Calculated properties

We ran r2SCAN+rVV10 on a self-trapped hole in SiSe2 (space group P21/c) (remark: no self-trapped carrier was found) and found that its trapping energy is 0.00 eV.

We ran r2SCAN+rVV10 with HSE06 band edges on a tellurium antisite on the zinc site in CdZnTe2 (cadmium zinc telluride) (space group I-42d, no. 122) and found that its transition level ε(+2/+1) measured from the VBM is 0.14 eV, its transition level ε(+2/+1) measured down from the CBM is 1.74 eV, its transition level ε(+1/0) measured from the VBM is 0.50 eV, its transition level ε(+1/0) measured down from the CBM is 1.38 eV, its transition level ε(0/-1) measured from the VBM is 1.34 eV and its transition level ε(0/-1) measured down from the CBM is 0.54 eV.